Computed values

With r2SCAN+rVV10, we obtain for NbOI2-type NbOClBr monolayer, Cl/Br bridge-ordered, metals dimerized across Cl (paraelectric phase, fully relaxed) (remark: not checked against measurements) a relative energy (polar phase set to zero) of 15.83 meV per 8-atom cell. With r2SCAN, we obtain for a substitutional Re impurity at the Sn site in tetragonal rutile stannic oxide (minimum-energy configuration at every charge state) (remark: the supercell may bias an open shell's anisotropy; not checked against measurements) a lowest principal elastic dipole moment at charge +1 and EF = Ev (positive sign: defect expands the lattice) of -7.7 eV, an elastic dipole tensor, middle principal component, q = +1, EF at VBM, positive if the defect expands the lattice of -4.8 eV and a maximum eigenvalue of the elastic dipole tensor Pij for q = +1 and EF = E_VBM (positive = expansive) of -2.6 eV. With r2SCAN-D4/SMD//B3LYP-D4, we obtain for the aqueous PAA + HF oxidation of the Ge–Si bond of Ge(OH)3–SiH3, a SiGe cluster model (3 extra waters included explicitly, relative to the preassociated etchant at 1 M, multistep oxidation path) (remark: this method missed its lab check; no saddle was found, so a constrained structure stands in for it) a Gibbs energy of the fifth transition state relative to the separated reactants (Si-O forms, 25 °C) of -5.4 kJ/mol and a Gibbs energy of the seventh transition state relative to the separated reactants (Si-F breaks and H transfer, 25 °C) of 29.7 kJ/mol. With harmonic transition-state theory on optB88-vdW//rev-vdW-DF2, we obtain for H2O2* → 2 OH* on O-precovered Ir(111) (9.7 O/nm²) (lateral cell area: 1.03 nm²) (remark: the same calculation in rev-vdW-DF2 missed its lab check on clean surfaces' barriers; a structure isn't fully relaxed; the layer rearranges into a higher form than its reference, and a lower one may exist; the search may have missed a lower arrangement of the layer; any barrier to entering the layer is left out) a log10 γ (reaction probability per gas-phase collision with the surface, no blocking by the layer, 300 °C) of -1.7. Calculations on a substitutional Lu impurity at the Hf site next to a substitutional Sn impurity at the Hf site in baddeleyite-type hafnium dioxide (q = +1, S = 1, approximate C1 symmetry) with PBEsol on HSE06 geometries yield a total hafnium spin population of -0.06 electrons, a total lutetium spin population of 0.02 electrons, a total oxygen spin population of 2.04 electrons and a total tin spin population of 0.00 electrons. Calculations on a freestanding (110) thin film (t = 1.09 nm) of tantalum mononitride (TaN) [Fm-3m] (7-atomic-layer-thick film) with RPBE on rescaled r2SCAN geometries (remark: this method missed its lab check on elements' work functions) yield an electron work function of 4.05 eV. With ωB97M-V/SMD//B3LYP-D4, we obtain for the first transition state in the aqueous cleavage of the W-O bond of WO2(OH)-OWO2OH (a cluster model of WO3) by acetic acid (3 further explicit waters, etchant at 1 mol/L, a path on which the metal first binds the new group; at this point: W-O forms) a W-O Wiberg bond order (bond to the leaving group) of 0.88. Calculations on the reaction S-H* + TiCl4 → S-TiCl3* + HCl (first ligand exchange) on Ge(100)-(2×1), SH + H on every dimer, non-alternating (all SH on the same side of the dimer row) (lateral cell area of 1.28 nm²) with RPBE//r2SCAN+rVV10 (remark: not checked against measurements) yield an E_ads before reaction (negative = bound) of 0.79 eV, an energy of the separated products relative to the separated reactants of 0.78 eV, a reaction energy ΔE, separated reactants → separated products, at the most favorable site found of 0.70 eV, an energy of the adsorbed products relative to the separated reactants, before desorption of 1.22 eV and an E_des (product) of -0.43 eV. Calculations on a substitutional Pd impurity at the Sr site in cubic strontium titanium oxide [Pm-3m] (under the most favourable growth conditions for the dopant, Δμ_Pd = 0 eV and Δμ_Sr = -6.07 eV relative to the elemental phases) with r2SCAN with HSE06 band edges (remark: not checked against measurements) yield an E_f(q = +2, EF = E_VBM) of -1.09 eV, an E_f(q = +1, EF = E_VBM) of -0.01 eV, an E_f(q = 0, EF = E_VBM) of 1.51 eV, an E_f(q = -1, EF = E_VBM) of 4.00 eV, an E_f(q = -2, EF = E_VBM) of 6.72 eV and a defect formation energy E^f for a mid-gap Fermi level of 1.51 eV. With r2SCAN+rVV10, we obtain for an isolated N2 molecule on a perfect, unsupported InSe monolayer (at the equilibrium physisorption geometry) a computed zone-center energy gap in a periodic sheet of 64 atoms of 2.14 eV. Calculations on CH3OH* dissociation to CH3* + OH* on Rh(111) with 1.3 acac/nm² preadsorbed (1.57 nm² cell, acac: acetylacetonate) with optB88-vdW//rev-vdW-DF2 (remark: the same calculation in rev-vdW-DF2 missed its lab check on clean surfaces' barriers; the clean surface's cell may differ in width) yield a transition-state energy relative to that on the clean surface, both referenced to the gas phase of -0.09 eV. Calculations on diffusion of interstitial Be in niobium diboride (NbB2) [P6/mmm] with optB86b-vdW on r2SCAN geometries (remark: not checked against measurements) yield a migration energy in the (001) plane of 1.50 eV, an Em (3D) of 1.61 eV, a solution energy at the highest saddle point, relative to bulk Be of 6.43 eV, a relative energy of the true interstitial configuration, referenced to the most stable configuration with the atom on a host site of 0.78 eV and an interstitial migration energy Em along a path that never takes a substitutional site of 0.72 eV. With r2SCAN+rVV10, we obtain for the NbN(100) surface carrying 1.3 adsorbed hydrogen atoms per nm², with no adsorbates beforehand (A = 0.78 nm² per surface cell) (remark: from a provisional projection) an initial-state average ICOHP of the back bonds to N left unbroken, for surface Nb that gains 1 added H neighbours of -3.76 eV and a post-modification mean ICOHP of surviving back bonds to N at surface Nb bonded to 1 added H of -3.30 eV. With RPBE//r2SCAN+rVV10, we obtain for the etch step (*O)ZrF3 + HF(g) → *OH + ZrF4(g) (HF breaking the last Zr-O back bond; once the site has reacted with 2 HF; Zr in place of the reacting Si atom; the site also has a dative bond to *OH) on (101)-oriented α-cristobalite SiO2 with 4.9 single surface silanol groups per square nanometer (1.63 nm² slab model) (remark: r2SCAN+rVV10 missed its lab check on barriers; the saddle may be that of another motion) a reaction barrier measured from the adsorbed initial state of 0.90 eV, a transition-state energy relative to the separated reactants of 0.59 eV, a reverse barrier from the adsorbed products of 1.02 eV and an effective activation energy Ea,eff (largest rise from any state to any subsequent state, desorption included) of 0.90 eV. With HSE06-D3(BJ)//r2SCAN+rVV10, we obtain for the reaction O-H* + Ni(acac)2 → O-Ni(acac)* + Hacac (first ligand exchange) on OH-terminated α-Al2O3(0001) with a bridging-OH coverage of 15.3 per nm² (lateral cell area of 1.37 nm²) (remark: not checked against measurements) an energy of the separated products relative to the separated reactants of -0.25 eV, a reaction energy ΔE, separated reactants → separated products, at the most favorable site found of -0.43 eV, an energy of the adsorbed products relative to the separated reactants, before desorption of -1.37 eV and an E_des (product) of 1.12 eV. With r2SCAN+rVV10, we obtain for a surface O atom (bonded to 2 H and Zn; donating 2 H bonds to O; 0.6 Å above the adsorbate-free surface's top heavy atom) beside reacted SiH4 (split into SiH3 (on O) and H (on Zn)) on hydroxylated wurtzite ZnO(0001), with 5.6 bridging OH per nm² (coverage 0.92 per nm²) (remark: the slab has an unscreened polarization field; other products may be lower) a minimum O–H bond length of 0.99 Å, a longest O-H bond distance of 1.01 Å, an oxygen–zinc bond length of 2.02 Å and a shortest H···O distance as hydrogen-bond donor of 1.60 Å. With PBEsol on HSE06 geometries, we obtain for a substitutional Ta impurity at the Zr site next to a substitutional Y impurity at the Zr site in monoclinic zirconium oxide [P2_1/c] (charge -1, spin 1/2, about C1 symmetry, nucleus: Ta with 7 O at 2.01 to 2.24 Å, part of the defect and with the most spin) (remark: transition-metal guests' couplings missed their lab check; the orbital term is left out, and may be large; the isotropic part lacks core polarization) a ¹⁸¹Ta anisotropic hyperfine parameter b (A∥ = a + 2b) of -51.1 MHz. Calculations on the breaking of the Sc-N bond in a cluster model of ScN, Sc(OH)2(H2O)-NHSc(OH)2(H2O), on reaction with OH⁻ in the aqueous phase (extra explicit H2O: 3, etchant: 1 mol/L, reaction type: hydrolysis) with r2SCAN-D4/SMD//B3LYP-D4 (remark: this method missed its lab check; includes the metal's uptake of water; the metal may hold too few waters; forms with a further bridge, which can be much lower, were left out) yield a relative Gibbs energy of the post-reaction complex (25 °C, separated reactants as zero) of -146.6 kJ mol⁻¹. With rev-vdW-DF2, we obtain for Al(CH3CH(CH2)CH3)2Cp adsorbed on Al-terminated D023-ZrAl3(110) (remark: some starts fell apart, so it may be short-lived) a nearest-neighbour distance from adsorbate Al to surface Al of 2.88 Å, a shortest Al–Zr bond length between adsorbate and surface of 3.10 Å, a shortest C–Al bond length between adsorbate and surface of 2.33 Å, a longest aluminum-carbon bond length in the adsorbate of 2.51 Å and a longest C-C bond length in the adsorbate of 1.55 Å. Calculations on one Mg adatom at the A step of Pd(111), the step with a square microfacet with PBEsol (remark: the same calculation in r2SCAN+rVV10 missed its lab check on metal adatoms) yield an adsorption energy at the step foot, relative to the free atom (negative = bound) of -3.772 eV. Calculations on an ordered monolayer of the thiol C11H22S (R-SH → RS* + ½ H2, R = undec-10-enyl) on adsorbate-free TiN(100) (3.2 molecules/nm², 2 per cell) with BEEF-vdW on rev-vdW-DF2 geometries (remark: this kind of calculation missed its lab check; such changes were mostly too negative) yield a WF shift vs. uncoated substrate of 1.16 eV. Calculations on an O atom (of a hydroxyl; neighbours Zn at 1.97 Å (which has 4 O), Zn at 2.19 Å (5 O); H at 0.976 Å; 0.98 Å from the defect) at interstitial H (charge -1; as a hydroxyl; nearest metals Zn at 2.4 Å, Zn at 2.5 Å, Zn at 2.5 Å, Zn at 2.5 Å and In at 3.1 Å) in amorphous ternary oxide containing indium and zinc in a mole ratio of 1 to 2 with LAK ΔSCF on r2SCAN geometries (remark: a learned potential made the glass; it may ionize in a larger cell; metals trap two of the electrons, and in HSE06 such forms are almost never as stable as charge +1; includes a lasting rearrangement of the glass; without the cell's charged background, about 0.2 eV higher per unit of positive charge) yield an O 1s core-level binding energy shift relative to the O average in the defect-free film of 0.68 eV. Calculations on the oxidation of the Si–Ge bond in the SiGe cluster model Si(OH)2F-GeH3 by HO2⁻ in water (multistep oxidation in 1 M etchant with 3 extra explicit solvent waters) with ωB97M-V/SMD//B3LYP-D4 (remark: this method missed its lab check; the vibrations don't confirm a saddle; ωB97M-V's barriers for Ge and SiGe are far above those from measured etch rates) yield a free energy of activation ΔG_act (25 °C, max. rise from reactants or any prior minimum) of 32.7 kJ mol⁻¹ and a log₁₀(k_TST/s⁻¹) per bond (25 °C, [etchant] = 1 M) of 7.1. Calculations on a Ga atom (bonded to 4 O; 3.12 Å from the defect) at interstitial H (charge +1; as a hydroxyl; nearest metals Ga at 2.5 Å, Ga at 2.5 Å, Ga at 2.8 Å, Ga at 2.8 Å and In at 3.0 Å) in amorphous indium gallium zinc oxide with an atomic ratio of In:Ga:Zn = 1:4:1 with r2SCAN (remark: not checked against measurements; a learned potential made the glass; without the cell's charged background, about 0.2 eV higher per unit of positive charge; with the core hole its sign may differ) yield a Ga 1s binding energy shift in the initial-state approximation, relative to the Ga mean in the pristine film of -0.34 eV and a Ga 1s binding energy shift in the initial-state approximation, relative to the same atom without the defect of 0.11 eV. Calculations on an N atom (bonded to 3 Si at 1.72 to 1.77 Å; 3.3 Å from the defect's centre; 4.0 Å into the amorphous Si4O5N2 from the interface) at an N dangling bond (backed by two Si) with S in place of the N (charge 0; 4.0 Å into the amorphous Si4O5N2 from the interface) in a stack of Si(001) with an overlayer of Si4O5N2 with HSE06 ΔSCF (remark: atoms' shifts narrowly missed their lab check; one small model of the interface) yield a N 1s core-electron binding energy shift (ΔCEBE), zeroed at the interior average of the amorphous Si4O5N2 film without the defect of 0.01 eV. Calculations on the band of the Si-H stretch of SiH bonded to Ge and two Si (one mode per cell) at the reacting site after the step Ge2H6(g) → Ge2H5* + H* (at the two atoms of one dimer (bare Si and bare Ge)) on H/Si(001)-(2×1) (fully covered apart from the reacting sites) (A_cell = 2.4 nm²) with rev-vdW-DF2 (remark: the product may have lower forms) yield a band position (harmonic approximation) of 2078 1/cm. With r2SCAN+rVV10, we obtain for hexagonal La2O3(0001) with 0.8 HCl nm⁻² adsorbed on the initially clean surface (A = 1.20 nm² per surface cell) a number of severed backbonds in the slab cell of 0. Calculations on Si–O bond cleavage in Si(OSiH3)(OH)F-OSiH3 (a cluster model of SiO2) by H3PO4 together with H3O⁺ in aqueous solution (1 M pre-complexed etchant, +3 explicit H2O, associative route) with LC-ωPBE-D3(BJ)/SMD//B3LYP-D4 (remark: this method missed its lab check; the change with temperature is unreliable) yield a log10 of the pseudo-first-order Eyring rate constant per bond in s⁻¹ at 80 °C and 1 mol/L preassociated etchant of 0.8 and a log10 of the pseudo-first-order Eyring rate constant per bond in s⁻¹ at 160 °C and 1 mol/L preassociated etchant of 0.8. Calculations on diffusion of interstitial O in TaTiN2 [I4_1/amd] (along the migration path, O displaces a host N atom and occupies its site) with r2SCAN+rVV10 on rescaled r2SCAN geometries (remark: not checked against measurements; the real crystal is probably full of vacancies, unlike this ideal one) yield a migration barrier for 3D diffusion without ZPE correction of 1.09 eV and a migration energy Em for three-dimensional diffusion including r2SCAN ZPE of 1.07 eV. With BEEF-vdW on rev-vdW-DF2 geometries, we obtain for an ordered monolayer of the phosphonic acid C11H25O4P (R-PO(OH)2 → RPO3H* + ½ H2, R = 11-hydroxyundecyl) on Al(111) (clean surface) (4.84 molecules/nm², 1 per cell) (remark: this kind of calculation missed its lab check; such changes were mostly too negative; a thicker slab binds a little more weakly; its size may be too small, as electrons can leak through the layer) a WF shift vs. uncoated substrate of -2.21 eV. Calculations on a substitutional W impurity at the Be site in wurtzite beryllia [P6_3mc] with r2SCAN with HSE06 band edges (remark: a further charge may be stable) yield a most positive stable charge state of 4 e and a lowest value of q among the stable charge states of -4 e. With HSE06-D3(BJ) on r2SCAN+rVV10 geometries, we obtain for one Se atom on free-standing monolayer 1H-WSe2 with two Se vacancies, one in each face and as close as they can be (remark: r2SCAN+rVV10 missed the one such barrier measured; bonds of the sheet break open; only between two bound sites, not for getting free; assumes that the spin changes freely; leaving the opening costs more; changing places with one of the sheet's atoms may be far easier; partly strain, at r2SCAN+rVV10's lattice constant) an activation barrier for migration from the landing site through the 2D layer of 2.54 eV.